First-principles data

bare TiN(100) surface, reaction [C4H9S]* + Ru(acac)2(CO)2 → [C4H9S]Ru(acac)2(CO)* + CO (Ru(acac)2(CO)2 = bis(acetylacetonato)dicarbonylruthenium) at a full inhibitor layer of butanethiol (bound by BuSH → C4H9S* + ½ H2; 5.6 per nm²), surface cell area 1.78 nm², p = 10 Pa by transition-state theory on rev-vdW-DF2//r2SCAN+rVV10 (remark: not checked against measurements; from a constrained structure, not a true saddle; the final products' energy is unknown; the reference layer relaxed to a lower form; with estimated vibrations) → lg(r<sub>net</sub> / s⁻¹) per site, competing pathways excluded, T = 150 °C -84.0, lg(r<sub>net</sub> / s⁻¹) per site, competing pathways excluded, T = 250 °C -68.9, lg(r<sub>net</sub> / s⁻¹) per site, competing pathways excluded, T = 350 °C -58.7
wurtzite-type CoO(0001) surface with a bridging OH coverage of 5.7 nm⁻² (model of the native oxide of Co), reaction O-[C3H9Si]* + Ru(EtCp)2 → O-Ru(EtCp)* + [C3H9Si]EtCp (Ru(EtCp)2 = bis(ethylcyclopentadienyl)ruthenium) at a full inhibitor layer of (dimethylamino)trimethylsilane (bound by SiMe3(NMe2) + H* → SiC3H9* + C2H7N; 2.8 per nm²), less one molecule per cell,, surface cell area 1.40 nm², p = 10 Pa by transition-state theory on r2SCAN+rVV10 (remark: not checked against measurements; a higher saddle may lie on the way; from a constrained structure, not a true saddle; with estimated vibrations) → lg(r<sub>net</sub> / s⁻¹) per site, competing pathways excluded, T = 150 °C -39.8, lg(r<sub>net</sub> / s⁻¹) per site, competing pathways excluded, T = 250 °C -32.5, lg(r<sub>net</sub> / s⁻¹) per site, competing pathways excluded, T = 350 °C -27.6
bare Ru(0001), reaction [C5H6O2]H* + Ru(acac)2(CO)2 → [C5H6O2]Ru(acac)(CO)2* + Hacac (Ru(acac)2(CO)2 = bis(acetylacetonato)dicarbonylruthenium) at a full inhibitor layer of acetylacetone (enol) (bound by Hacac → C5H7O2* + ½ H2; 2.5 per nm²), 1.57 nm² cell, gas at 10 Pa by transition-state theory on r2SCAN+rVV10 (remark: not checked against measurements; an unconfirmed saddle; the separated products may be too high; with estimated vibrations) → lg(r<sub>net</sub> / s⁻¹) per site, competing pathways excluded, T = 150 °C -21.1, lg(r<sub>net</sub> / s⁻¹) per site, competing pathways excluded, T = 250 °C -17.7, lg(r<sub>net</sub> / s⁻¹) per site, competing pathways excluded, T = 350 °C -15.4
bare Pt(111) surface, reaction HfCp(NMe2)3 → Hf(C5H5)(NMe2)2* + NMe2* (HfCp(NMe2)3 = (cyclopentadienyl)tris(dimethylamido)hafnium), surface cell area 1.07 nm², p = 10 Pa by transition-state theory on r2SCAN+rVV10 (remark: this method missed its lab check on sticking probabilities; crowded by its periodic images; its electronic state is in doubt; other bonds change too; the product can fall back, so it assumes a further step that takes 1 s; the saddle covers only part of the step; the saddle may be that of another motion) → lg(r<sub>net</sub> / s⁻¹) per site, competing pathways excluded, T = 150 °C 0.7, lg(r<sub>net</sub> / s⁻¹) per site, competing pathways excluded, T = 250 °C 0.7, lg(r<sub>net</sub> / s⁻¹) per site, competing pathways excluded, T = 350 °C 0.8, lg(r<sub>net</sub> / s⁻¹) per site, competing pathways excluded, T = 450 °C 0.8
bare Cu(110), reaction [C6H6N]* + MoCl5 → Cl* + [C6H6N]MoCl4* at a full inhibitor layer of aniline (bound by aniline → C6H6N* + ½ H2; 3.7 per nm²), 1.08 nm² cell, gas at 10 Pa by transition-state theory on optB88-vdW//r2SCAN+rVV10 (remark: not checked against measurements; a lower path may exist; an unconfirmed saddle; each molecule is taken to wait as the bound ion; the adsorbed precursor is ionized, so this holds only at about one per cell; the product can fall back, so it assumes a further step that takes 1 s; with estimated vibrations) → lg(r<sub>net</sub> / s⁻¹) per site, competing pathways excluded, T = 250 °C -3.6, lg(r<sub>net</sub> / s⁻¹) per site, competing pathways excluded, T = 400 °C -5.9, lg(r<sub>net</sub> / s⁻¹) per site, competing pathways excluded, T = 550 °C -7.4
bare W(110) surface, reaction [C4H9S]* + MoO2Cl2 → Cl* + [C4H9S]MoO2Cl at a full inhibitor layer of butanethiol (bound by BuSH → C4H9S* + ½ H2; 6.1 per nm²), less one molecule per cell,, surface cell area 1.48 nm², p = 10 Pa by transition-state theory on rev-vdW-DF2//r2SCAN+rVV10 (remark: not checked against measurements; from a constrained structure, not a true saddle; the adsorbed precursor is ionized, so this holds only at about one per cell; the reference layer relaxed to a lower form; the top may be a constrained point on the way into the layer; with estimated vibrations) → lg(r<sub>net</sub> / s⁻¹) per site, competing pathways excluded, T = 250 °C -2.4, lg(r<sub>net</sub> / s⁻¹) per site, competing pathways excluded, T = 400 °C -0.9, lg(r<sub>net</sub> / s⁻¹) per site, competing pathways excluded, T = 550 °C -0.6
a-HfO<sub>2</sub> slab with 6.7 surface OH per nm², reaction [C6H6N]* + HfCpCl3 → Cl* + [C6H6N]Hf(C5H5)Cl2 (HfCpCl3 = trichloro(cyclopentadienyl)hafnium) at a full inhibitor layer of aniline (bound by aniline + OH* → C6H6N* + H2O; 4.2 per nm²), surface cell area 1.19 nm², p = 10 Pa by transition-state theory on r2SCAN+rVV10 (remark: not checked against measurements; one patch of a glass that a learned potential made; with estimated vibrations) → lg(r<sub>net</sub> / s⁻¹) per site, competing pathways excluded, T = 150 °C -12.8, lg(r<sub>net</sub> / s⁻¹) per site, competing pathways excluded, T = 250 °C -10.9, lg(r<sub>net</sub> / s⁻¹) per site, competing pathways excluded, T = 350 °C -9.6
a-SiO<sub>2</sub> slab with 4.1 surface OH per nm², reaction Ru(tmm)(CO)3 → Ru(tmm)(CO)2* + CO (Ru(tmm)(CO)3 = tricarbonyl(trimethylenemethane)ruthenium) at a full inhibitor layer of phenylphosphonic acid (bound by PhPO3H2 + OH* → PC6H6O3* + H2O; 3.4 per nm²), surface cell area 1.45 nm², p = 10 Pa by transition-state theory on rev-vdW-DF2//r2SCAN+rVV10 (remark: not checked against measurements; from a constrained structure, not a true saddle; one patch of a glass that a learned potential made; the final products' energy is unknown; the slab has a lower form; with estimated vibrations) → lg(r<sub>net</sub> / s⁻¹) per site, competing pathways excluded, T = 150 °C -74.5, lg(r<sub>net</sub> / s⁻¹) per site, competing pathways excluded, T = 250 °C -60.6, lg(r<sub>net</sub> / s⁻¹) per site, competing pathways excluded, T = 350 °C -51.1
bare β-Mo2N(001), reaction HfCl4 → HfCl3* + Cl*, 1.44 nm² cell, gas at 10 Pa by transition-state theory on optB88-vdW//r2SCAN+rVV10 (remark: r2SCAN+rVV10 missed its lab check on sticking probabilities; its electronic state is in doubt; r2SCAN+rVV10's magnetism here may be an artefact; the product can fall back, so it assumes a further step that takes 1 s; the product is barely a minimum; the slab has a lower form) → lg(r<sub>net</sub> / s⁻¹) per site, competing pathways excluded, T = 150 °C -9.3, lg(r<sub>net</sub> / s⁻¹) per site, competing pathways excluded, T = 250 °C -7.4, lg(r<sub>net</sub> / s⁻¹) per site, competing pathways excluded, T = 350 °C -6.0, lg(r<sub>net</sub> / s⁻¹) per site, competing pathways excluded, T = 450 °C -5.0
bare Mo(110) surface, reaction AlCl3 → AlCl2* + Cl* at a full inhibitor layer of butanethiol (bound by BuSH → C4H9S* + ½ H2; 5.9 per nm²), less one molecule per cell,, surface cell area 1.54 nm², p = 10 Pa by transition-state theory on r2SCAN+rVV10 (remark: not checked against measurements; from a constrained structure, not a true saddle; the top may be a constrained point on the way into the layer; with estimated vibrations) → lg(r<sub>net</sub> / s⁻¹) per site, competing pathways excluded, T = 150 °C -3.4, lg(r<sub>net</sub> / s⁻¹) per site, competing pathways excluded, T = 250 °C -2.7, lg(r<sub>net</sub> / s⁻¹) per site, competing pathways excluded, T = 350 °C -2.3